Simulation summary

- kieserite-type H₂CoSeO₅, (001) biaxial strain, ε = -2%: PET-OMat-S (machine-learned potential) E_strained − E_unstrained 3.343 meV per atom, mean in-plane stress σ∥ (positive = tensile) -2.474 GPa
- orthorhombic SrZrO₃ in No. 62, +2.25% biaxial strain in (001), no Poisson relaxation: PBEsol (remark: doubtful) E_strained − E_unstrained 14.69 meV per atom
- SrPbO2 in P4/mmm: PBEsol GH 49.07 GPa, Young's modulus (Voigt–Reuss–Hill average) 126.1 GPa, elastic constant C11 160.5 GPa, elastic constant C12 75.57 GPa, elastic constant C13 55.01 GPa, elastic constant C33 189.1 GPa
- YAlO₃ in No. 156: r2SCANh calculated minimum vertical band gap 4.601 eV
- Tl₂Ba₂CuO₆ in No. 64: PBE longest Tl–X distance (X = first-shell neighbor) 2.082 Å
- pyrochlore Lu2Ti2O7 in Fd-3m: HSE03 calculated bandgap energy 3.96 eV
- Ti₄HfCN₄ in No. 160: PET-MAD-S 1.6 (machine-learned potential) lowest zone-centre optic mode frequency (negative when imaginary) 106.2 cm^-1
- InGaNAs in No. 160: PBE crystallographic density Dx 5.757 g/cc, avg. NN distance rNN 2.204 Å, lattice parameter along the a axis 3.792 Å, lattice parameter c 38.01 Å, average N-site bond length (4 nearest neighbors) 2.186 Å
- HfNbN2 in C2: r²SCAN V/N 11.2 Å³ per atom
- KLaCrO3 in C2: HSE06 calculated bandgap energy 2.30 eV
- Ti2HfCN2 in P3m1: MACE-MPA-0 (machine-learned potential) GH 174.6 GPa, Young's modulus (Voigt–Reuss–Hill average) 432.1 GPa, elastic constant C11 504.9 GPa, elastic constant C12 158.1 GPa, elastic constant C13 165.9 GPa, elastic constant C33 480.8 GPa
- wurtzite AlP in P63mc, -1.2% biaxial strain in the (11-20) plane: r²SCAN me* 0.32 m_e